Bi4Ge0.2Sn0.8Te7 [P-3m1], configurationally random alloy
functional: r2SCAN+rVV10
volume: 34.3 Å³ per atom

MgZn2N2 [P-3m1], Al on Zn's site
functional: DD-RSH-CAM
(1+/0) donor level above the valence band: 1.62 eV
(1+/0) donor level below the conduction band: 0.00 eV

BaAg2MnV2O8 (10-10) surface [P-3], outermost layer O (out of AgVO2), subsurface AgVO (out of AgVO2) and O
functional: r2SCAN+U
surface relaxation Δz of the outer O atoms (relative to the slab center, outward positive): -0.67 Å

baddeleyite-type HfO2, La_Hf-Cu_i associate
functional: HSE06
remark: shallow levels aren't counted
highest charge state in which the defect is stable: 2 e
most negative stable charge state: -2 e

Cd3Se2S [Cc], S_Cd center, on the 4a site, fractional coordinates 0.02, 0.42, 0.01
functional: DD-RSH-CAM
(2+/1+) double donor level above the valence band: 0.44 eV
(2+/1+) double donor level below the conduction band: 1.76 eV
(1+/0) donor level above the valence band: 0.67 eV
(1+/0) donor level below the conduction band: 1.53 eV
(0/1-) acceptor level above the valence band: 1.74 eV
(0/1-) acceptor level below the conduction band: 0.46 eV

sarabauite (CaSb10O10S6), V_O center, Wyckoff site 8f, x = 0.02, y = 0.17, z = 0.48, optimal growth conditions for forming this defect
functional: r2SCAN with HSE06 band edges
remark: further charges may be stable; The perfect crystal gains by a distortion that a defect or a carrier set off in another calculation, so it is probably unstable at 0 K, and these numbers are for the undistorted form
formation energy in the +2 charge state with the Fermi level at the valence band maximum: -1.18 eV
formation energy in the +1 charge state with the Fermi level at the valence band maximum: 0.14 eV
formation energy in the 0 charge state with the Fermi level at the valence band maximum: 1.18 eV

Ca2CuZn2P3 [P6_3/mmc], Al_Zn center
functional: DD-RSH-CAM
(1+/0) donor level above the valence band: 0.92 eV
(1+/0) donor level below the conduction band: 0.02 eV

CaZnSbF (101) surface [P4/nmm], outermost layer Sb, subsurface ZnF, from the bulk band edges
functional: HSE06
ionization energy: 4.57 eV

ZnO, Si_Zn-Sn_Zn associate
functional: r2SCAN
metastable (3+/2+) triple donor level above the valence band: 0.36 eV

Mg2Zn3SeS4 [I-4m2], Li_Zn center, Wyckoff site 4e at 0, 0, 0.41, growth conditions giving the lowest defect formation energy
functional: r2SCAN with HSE06 band edges
formation energy (E_F = E_g/2): 0.09 eV

BaCo2Ge2 (001) surface [I4/mmm], outermost layer a half-occupied layer of Ba, subsurface Ge
functional: r2SCAN
surface energy per unit area: 0.82 J/m2

KBaPO4 (100) surface [Pnma], outermost layer Ba, subsurface O
functional: r2SCAN
occupied surface-state level above the bulk VBM: 0.39 eV
isotropic surface stress f (tensile positive): 0.0 N/m

KCr5S8 (010) surface [C2/m], outermost layer KCr5S8, subsurface KCr5S8, from the bulk band edges
functional: HSE06
electron affinity: 3.95 eV

sulvanite Cu3VS4, Vac_S center
functional: r2SCAN with HSE06 band edges
remark: further charges may be stable
number of unpaired electrons (q = +1): 1
number of unpaired electrons (q = 0): 0.00

β1-Cu3Al [Fm-3m], isolated Sr impurity
functional: r2SCAN
remark: it replaces Al
ΔH_sol at saturation: 3.83 eV
misfit volume ΔV: 19.3 Å³ per solute atom

Mg0.375Ge0.625Se [Pnma], configurationally random alloy
functional: r2SCAN+rVV10
remark: The semilocal gap was 0.12 eV narrower at other k-points than at the end members' valleys, so the gap is too wide by about that
alloy mixing energy E_mix: 57.5 meV per atom
Ω (regular solution model): 0.491 eV per shared site
theoretical density: 5.10 g cm⁻³
relative volume deviation from Vegard's law: -3.0 %

2H-WS2 [P6_3/mmc], N_S center
functional: r2SCAN+rVV10 with HSE06 band edges
number of unpaired electrons (q = 0): 1
number of unpaired electrons (q = -1): 0.00

Ba3P2 [Ia-3], (110) surface, ending in Ba2P over Ba, from the bulk band edges
functional: HSE06
electron affinity: 1.68 eV

Gd2Cu2In (110) surface [P4/mbm], outermost layer Gd, subsurface 2 In
functional: r2SCAN
WF: 3.45 eV

Ga8As7P [F-43m], As_i center, Δμ at the growth limit of lowest defect ΔH_f
functional: r2SCAN with HSE06 band edges
formation energy in the +1 charge state with the Fermi level at the valence band maximum: 3.23 eV
formation energy in the 0 charge state with the Fermi level at the valence band maximum: 3.47 eV
formation energy in the -1 charge state with the Fermi level at the valence band maximum: 4.40 eV

Zn5Te4S (010) surface [Imm2], outermost layer Te, subsurface Zn and ZnS, from the bulk band edges
functional: HSE06
electron affinity: 3.60 eV

BaMg2Sn2 (001) surface [P4/nmm], outermost layer Mg, subsurface 2 Sn
functional: r2SCAN
WF: 2.71 eV

GaN, In_Ga-In_Ga associate
functional: HSE06
pair binding energy for In_Ga^0 + In_Ga^0 ⇌ (In_Ga–In_Ga)^0 (positive means attraction): -0.06 eV

V4SiSb2 (100) surface [I4/mcm], outermost layer V, subsurface Sb
functional: r2SCAN
sphere-integrated magnetisation of the outermost vanadium atoms: 1.46 μB

HfZrO4 [Pc], Ga on Hf's site next to Ti on Hf's site, an ordered alloy
functional: HSE06
total spin moment for q = 0: 1 μB
total spin moment for q = -1: 0 μB
total spin moment for q = -2: 1 μB
total spin moment for q = -3: 2 μB

Ba3SrIr2O9 (001) surface [C2/c], outermost layer a half-occupied layer of BaO, subsurface O and Ir
functional: r2SCAN
surface energy per unit area: 0.96 J/m2

LaOS [Cmce], (110) surface, ending in La over S
functional: r2SCAN
calculated surface gap: 1.83 eV

NiNb3Se6 (10-11) surface [P6_322], outermost layer Se, subsurface Nb, Se, Se, Nb, Se and Ni
functional: r2SCAN
WF: 4.60 eV

CsSmSiS4 [P212121], Cs vacancy
functional: r2SCAN+rVV10 with HSE06 band edges
remark: further charges may be stable
FWHM at 300 K of the luminescence from electron capture by a centre of charge 0: 0.61 eV

LaV3O9 [P2_1/m], La_i center
functional: r2SCAN with HSE06 band edges
remark: further charges may be stable
number of unpaired electrons (q = +3): 0.00
number of unpaired electrons (q = +2): 1
number of unpaired electrons (q = +1): 2
number of unpaired electrons (q = 0): 3

LaZnSbO [P4/nmm], Fe_Zn center
functional: r2SCAN with HSE06 band edges
number of unpaired electrons (q = 0): 4
number of unpaired electrons (q = -1): 3

alpha-Al2O3 [R-3c], La on Al's site next to Mg on Al's site
functional: PBE0
remark: the host may rearrange around La_Al–Mg_Al(+1)
(2+/1+) double donor level above the valence band: 0.61 eV
(1+/0) donor level above the valence band: 1.04 eV